crystal, symmetry, case, method, thickness for OD 3 at 193 nm [nm], film refractive index at 193 nm, Im(ñ) of the film at 193 nm
Er2Rh3Si, R-3m, gap: HSE06, "PBEsol, with independent particles", 53, 1.56, 2.06
L12 Zr3In, -, gap: HSE06, "r2SCAN+rVV10, with independent particles", 57, 2.03, 1.85
L21 Cu2TiIn, -, gap: HSE06, "r2SCAN, with independent particles", 47, 1.15, 2.36
Tm4Bi3Te, Cmmm, gap: HSE06, "r2SCAN+rVV10, with independent particles", 51, 1.64, 2.10
BaMg4Si3, "P4/mmm, no. 123", gap: HSE06, "r2SCAN, with independent particles", 59, 0.66, 1.96
gamma-Nb4N3, I4/mmm, gap: HSE06, "r2SCAN, with independent particles", 57, 1.93, 1.87
Co2Ni3, "I4/mmm, no. 139", gap: HSE06, "PBEsol, with independent particles", 51, 1.34, 2.13
XA-type Fe2CoSi, -, gap: HSE06, "r2SCAN, with independent particles", 59, 2.22, 1.77